Calculated properties

We ran PET-OMat-S (machine-learned potential) on Ag4TiTe4 in I-42m and found that its Voigt–Reuss–Hill shear modulus is 12.48 GPa, its E_Hill is 33.36 GPa, its C11 is 47.77 GPa, its C12 is 26.02 GPa, its C13 is 27.95 GPa and its C33 is 47.23 GPa. When GaAl₃Fe₈Cr₄ in No. 215 is calculated with MACE-MPA-0 (machine-learned potential), the Voigt–Reuss–Hill shear modulus is 46.69 GPa, the E_Hill is 126.4 GPa, the maximum phonon frequency at Γ (simulation cell) is 347.3 cm-1, the ΔH_mix relative to CrFe₂Al (F4̄3m) and CrFe₂Ga (F4̄3m) is 2.699 meV/atom and the VRH Poisson's ratio is 0.354.